DFT results

Compound & Symmetry & System & Functional & Remark & Substitution energy [eV] \\
\hline
orthorhombic Mg$_2$Ag$_5$Cu & Pbam, No. 55 & Au substitutional on Mg (Au$_\text{Mg}$), 1 out of 8 & DFT-PBEsol & - & 0.40 \\
cubic CeCu2In & Fm-3m & Au_Cu, 1 in every 16 substituted & DFT-PBEsol & - & -0.61 \\
HfMoPt4Si6 & Pm & Ge substituting for Si (next to 2 Hf, 2 Mo and 2 Pt), 1 in 12 & DFT-HSE06 & - & 0.46 \\
Ca2Pd9Bi & P4/mmm & Pt substituting for Pd (site 1 of 4), 1 in 18 & r2SCAN+SOC & - & 0.32 \\
triclinic TaW$_3$S$_7$Te & P1, No. 1 & Br substitutional on S (Br$_\text{S}$) (site 3 of 7), 1 out of 14 & r2SCAN+D3(BJ) & - & 0.25 \\
HfSn$_4$SSe$_9$ & - & As substitutional on Se (As$_\text{Se}$) (site 2 of 9) in a sheet, 1 out of 18 & SevenNet-0 (machine-learned potential) & - & 1.27 \\
rhombohedral TlGaF$_6$ & R$\bar{3}$, No. 148 & Zn substitutional on Ga (Zn$_\text{Ga}$), 1 out of 4 & MACE-MPA-0+D3(BJ) (machine-learned potential) & - & 3.35 \\
triclinic Li$_4$MoO$_5$ & P$\bar{1}$, No. 2 & P substitutional on O (P$_\text{O}$) (site 2 of 5), 1 out of 20 & r2SCAN+D3(BJ)-ATM & - & 7.16 \\
tetragonal V$_8$Rh & I4/mmm, No. 139 & Ti substitutional on vanadium (Ti$_\text{V}$) (next to 8 V), 1 out of 24 & DFT-r2SCAN & - & 0.36 \\
WAl5 & P6322 & Pd substituting for Al (site 3 of 3), 1 in 30 & DFT-PBEsol & - & -0.75 \\
triclinic Pb$_3$CdSSe$_3$ & P1, No. 1 & Cu substitutional on Cd (Cu$_\text{Cd}$), 1 out of 4 & r2SCAN+rVV10 & doubtful: it includes the strain energy of another functional's geometry & 1.80 \\
tetragonal CaZrIr$_4$Si$_4$ & P4/mmm, No. 123 & Pd substitutional on Ir (Pd$_\text{Ir}$), 1 out of 12 & rev-vdW-DF2 & doubtful: it includes the strain energy of another functional's geometry & 0.47 \\
monoclinic Ti$_3$Rh$_2$Pt$_2$ & C2/m, No. 12 & Fe substitutional on Pt (Fe$_\text{Pt}$), 1 out of 8 & BEEF-vdW & doubtful: it includes the strain energy of another functional's geometry & 1.54 \\
rhombohedral La$_2$YScO$_6$ & R3, No. 146 & Ti substitutional on La (Ti$_\text{La}$) (site 2 of 2), 1 out of 6 & DFT-HSE06 & doubtful: the cell isn't fully relaxed & 0.97 \\
LaTaO4 & Cmc21 & Cu substituting for Ta, 1 in 4 & MS2 & doubtful: it includes the strain energy of another functional's geometry & 11.28 \\
InSiTe3 & P-31m & Fe substituting for In, 1 in 6 & r2SCAN+rVV10 & - & 1.46 \\
diamond cubic Sn & - & Re substituting for Sn, 1 in 32 & PET-OMat-S (machine-learned potential) & - & 3.61 \\
orthorhombic HfPd$_2$Cu & Pmmn, No. 59 & Nb substitutional on Hf (Nb$_\text{Hf}$), 1 out of 8 & DFT-HSE06 & - & 1.42 \\
tetragonal Nb$_4$Mo$_3$Cr & P4/mmm, No. 123 & vanadium substitutional on Nb (8-fold site), 1 out of 16 & SevenNet-0 (machine-learned potential) & - & 0.55 \\
Ca4Au3Sb & I4/mmm & Ni substituting for Au (14-fold site), 1 in 12 & SevenNet-0 (machine-learned potential) & - & 1.62 \\
tetragonal Ir$_3$Ga$_2$Al & P4/mmm, No. 123 & Sn substitutional on Ga (Sn$_\text{Ga}$), 1 out of 8 & DFT-r2SCAN & - & 1.43 \\
tetragonal Ni$_5$GeS$_2$ & I4/mmm, No. 139 & O substitutional on S (O$_\text{S}$), 1 out of 8 & DFT-HSE06 & doubtful: it includes the strain energy of another functional's geometry & -0.96 \\
pyrite-type lead dioxide & Pa$\bar{3}$, No. 205 & P substitutional on O (P$_\text{O}$), 1 out of 16 & MS1 & doubtful: it includes the strain energy of another functional's geometry & 1.35 \\
hexagonal Pd$_2$Ag$_7$ & P$\bar{6}$2m, No. 189 & Li substitutional on Ag (Li$_\text{Ag}$) (13-fold site), 1 out of 21 & DFT-r2SCAN & - & -0.53 \\
Ti4Ir7Si6 & Im-3m & V substituting for Ti, 1 in 8 & optPBE-vdW & doubtful: it includes the strain energy of another functional's geometry & 1.30 \\
triclinic W$_4$Ni$_3$ & P1, No. 1 & Ti substitutional on W (Ti$_\text{W}$) (site 2 of 4), 1 out of 16 & DFT-HSE06 & - & -0.73 \\
monoclinic InAl$_2$As$_2$Sb & Pm, No. 6 & Ti substitutional on In (Ti$_\text{In}$) (next to 3 As and 1 Sb), 1 out of 4 & DFT-PBEsol & - & 0.19 \\
rhombohedral Sc$_3$GaO$_6$ & R$\bar{3}$, No. 148 & Hf substitutional on Sc (Hf$_\text{Sc}$), 1 out of 12 & DFT-PBEsol & - & 1.92 \\
monoclinic YBiO$_3$ & C2/c, No. 15 & As substitutional on Bi (As$_\text{Bi}$), 1 out of 8 & DFT-r2SCAN & - & -0.15 \\
TiTaO4 & Cmm2 & Zr substituting for Ti (site 2 of 3), 1 in 6 & DFT-HSE06 & doubtful: it includes the strain energy of another functional's geometry & 0.06 \\
orthorhombic SrLaTi$_2$O$_6$ & Pmn2$_1$, No. 31 & C substitutional on O (C$_\text{O}$) (site 3 of 4), 1 out of 24 & DFT-HSE06 & doubtful: it includes the strain energy of another functional's geometry & 5.07 \\
monoclinic Ge$_2$TeS$_2$ & Cc, No. 9 & In substitutional on Ge (In$_\text{Ge}$) (4-fold site), 1 out of 12 & DFT-HSE06 & doubtful: it includes the strain energy of another functional's geometry & 0.24 \\